Computed values

* interstitial Ru in a-Si:H with 10 at.% H, charge state +2, EF at midgap, averaged over the lowest-energy site of each cell: r2SCAN+rVV10 on r2SCAN geometries (remark: not checked against measurements; a learned potential made the glass; charge or spin leaves the guest in some cells; the glass settled further in some cells) dissolution energy relative to bulk Ru 0.58 eV, solution energy with a gas-phase Ru atom as reference -6.09 eV
* OSG (SiCOH) with one methyl group per three Si atoms (modeled as Si₃₀C₁₀O₅₅H₃₀), one Kr atom, lowest-energy solute site in one amorphous cell, centred 3.22 Å from the nearest atom of the solute-free host, minimum solute–host separation r(Kr–H) = 3.28 Å: rev-vdW-DF2 on r2SCAN+rVV10 geometries (remark: not checked against measurements; the glass is a bond-switching model) binding energy of the dissolved species in the host (free gas as zero, negative if bound) -0.32 eV
* fluorinated silicate glass (SiOF) containing 7 at.% F (Si₃₆F₈O₆₈ cell), one triplet O2 molecule, site of lowest insertion energy in one supercell, nearest atom of the unperturbed glass 3 Å from its center, tightest contact O–O 3.08 Å: r2SCAN on r2SCAN+rVV10 geometries (remark: not checked against measurements; the glass is a bond-switching model; the search can miss sites where the gas takes an electron or reacts) binding energy of the dissolved species in the host (free gas as zero, negative if bound) -0.10 eV
* an extra Mg atom in hydrogenated amorphous silicon carbide (SiC:H) with 42% H, charge +1, Fermi level at mid-gap, mean over cells' lowest sites: HSE06 on r2SCAN geometries (remark: not checked against measurements; the glass is a bond-switching model; charge or spin leaves the guest in some cells) solution energy with a gas-phase Mg atom as reference 0.65 eV
* an extra Al atom in amorphous MgSiO3, charge 0, mean over cells' lowest sites: PBEsol on r2SCAN geometries (remark: not checked against measurements; a learned potential made the glass; charge or spin leaves the guest in some cells; the glass settled further in some cells) dissolution energy relative to bulk Al 0.78 eV, solution energy with a gas-phase Al atom as reference -3.03 eV
* tungsten mononitride in #221, copper atom occupying a nitrogen lattice site, chemical potentials bounded by the elemental phases or spontaneous vacancy formation, competing compounds not considered: RPBE on r2SCAN geometries (remark: not checked against measurements) heat of solution of bulk copper at the W-rich limit 2.46 eV, heat of solution of bulk copper at the N-rich limit 2.93 eV
* Mo interstitial in a-TiO₂, charge state +5, EF at midgap, averaged over the lowest-energy site of each cell: DD-PBE0 on r2SCAN geometries (remark: not checked against measurements; a learned potential made the glass) solution energy with a gas-phase Mo atom as reference -10.15 eV
* CoSi in P213, interstitial F, most stable site, F next to 2 Si and 2 Co, F taken from F2 gas: PBEsol on rescaled r2SCAN geometries (remark: not checked against measurements) solution energy E_sol excluding zero-point energy 2.86 eV, ZPE-corrected solution energy (ZPE from r2SCAN) 2.90 eV
* tantalum(III) nitride in #187, silicon interstitial defect: PBEsol on r2SCAN geometries (remark: not checked against measurements; it pushes an atom of N off its site) dissolution energy of Si, referenced to bulk Si 8.68 eV
* an extra Ca atom in hydrogenated amorphous silicon carbide (SiC:H) with 42% H, charge 0, mean over cells' lowest sites: PBEsol on r2SCAN geometries (remark: not checked against measurements; the glass is a bond-switching model; the glass settled further in some cells) dissolution energy relative to bulk Ca 0.05 eV, solution energy with a gas-phase Ca atom as reference -2.06 eV
* compacted SiO₂ glass, one Xe atom, lowest-energy solute site in one amorphous cell, centred 2.68 Å from the nearest atom of the solute-free host, minimum solute–host separation r(Xe–O) = 3.12 Å: r2SCAN+rVV10 (remark: not checked against measurements; the glass is a bond-switching model) binding energy of the dissolved species in the host (free gas as zero, negative if bound) 0.15 eV, zero-point correction to the dissolution energy 0.01 eV
* TaC in Fm-3m, F trapped at a vacancy of Ta, F next to 5 Ta and 7 C, host C displaced off the lattice sites, including the vacancy's formation, F taken from HF with release of H2, removed Ta referred to the pure element: PBEsol on rescaled r2SCAN geometries (remark: not checked against measurements) solution energy E_sol excluding zero-point energy 6.29 eV, ZPE-corrected solution energy (ZPE from r2SCAN) 6.22 eV